DFT results

Task: estimate the HSE06 hybrid DFT result for a Ge-site vacancy in monoclinic Ag₂GeS₃ (space group Cc) (remark: further charges may be stable).
Answer: (0/2−) CTL above the VBM 1.22 eV and (0/2−) CTL below the CBM 0.32 eV

Task: estimate the r2SCAN+rVV10 result for rhombohedral intermetallic Ba₂NiZn (space group R3m).
Answer: monolayer strain on release from the crystal 0.3 %, layer-to-layer distance in the crystal 8.40 Å and d_min (interlayer, atom to atom) 4.85 Å

Task: estimate the r2SCAN meta-GGA result for the (10-11) surface of SrNi2Rh3 (space group P6/mmm) (ending in half a plane of Rh over Ni).
Answer: surface energy per unit area 1.85 J m⁻²

Task: estimate the r2SCAN meta-GGA result for a random alloy of Ti1.167V3.833Se4 (space group I4/m).
Answer: mean abs. μ_spin in V spheres 1.79 Bohr magnetons and mean abs. μ_spin in Ti spheres 0.59 Bohr magnetons

Task: estimate the r2SCAN meta-GGA result for orthorhombic strontium zirconate (space group Pnma).
Answer: ΔHf -3.59 eV atom⁻¹
In the lab, SrZrO3 (Pnma) shows a formation enthalpy of -1767.3 kJ/mol (298 K).

Q: What does r2SCAN meta-GGA give for the (0 2 1) surface plane of monoclinic titanyl sulfate (space group C2/c) (outermost layer half a plane of O, subsurface S, 2 O (out of O₂S), half a plane of O, O, Ti (out of TiO) and TiO₂ and, on the other side, outermost layer O (out of TiO), subsurface half a plane of O, S (out of O₂S), 2 O, O, Ti, O, half a plane of O and S)?
A: The mean specific surface energy is 0.69 J m⁻², the position of filled surface states above the valence band edge is 1.31 eV and the mean surface stress (fxx + fyy)/2 (tension positive) is 0.8 N/m.

Q: What does r2SCAN with HSE06 band edges give for a S-site vacancy in tetragonal lanthanum silver oxysulfide (space group P4/nmm) (under the most favorable growth conditions for the defect) (remark: further charges may be stable; The perfect crystal gains by a distortion that a defect or a carrier set off in another calculation, so it is probably unstable at 0 K, and these numbers are for the undistorted form)?
A: The defect formation energy E^f for a mid-gap Fermi level is 1.71 eV.

Task: estimate the r2SCAN with HSE06 band edges result for a Si-site vacancy in monoclinic CuSi₂P₃ (space group Cc) (Wyckoff site 4a, (x, y, z) = (0.01, 0.25, 0.5), atomic chemical potentials minimizing the defect formation energy).
Answer: defect formation energy of the 0 charge state for EF at the valence band edge 2.29 eV, defect formation energy of the -1 charge state for EF at the valence band edge 3.32 eV and defect formation energy of the -3 charge state for EF at the valence band edge 5.14 eV

Task: estimate the HSE06 hybrid DFT result for Co incorporated on the Mg sublattice in monoclinic MgCu₂SiSe₃S (space group Cm).
Answer: acceptor ionization energy (0/1−) 1.67 eV and (0/1−) CTL below the CBM 0.55 eV

Q: What does HSE06 hybrid DFT give for migration of the W interstitial in polar orthorhombic hafnium oxide (space group Pca2₁) (+2 charge state)?
A: The Em along [1 0 0] is 3.00 eV.

Task: estimate the r2SCAN meta-GGA result for the (1 0 1) surface plane of tetragonal intermetallic Nb₅MoSn₂ (space group P4̄m2) (outermost layer 2 Sn, subsurface NbMo).
Answer: E_vac − EF 4.55 eV

Q: What does r2SCAN meta-GGA give for the (0001) surface plane of CoSn-type PbRh (outermost layer Rh₃Pb, subsurface 2 Pb)?
A: The E_vac − EF is 4.47 eV.